{"formula": "tetragonal CsAgC2", "sg": "P4_2/mmc", "xc": "r2SCAN+rVV10", "mass density [g/cm³]": 3.81, "energy relative to competing phases [meV atom⁻¹]": 406, "E_coh [eV per atom]": 4.49}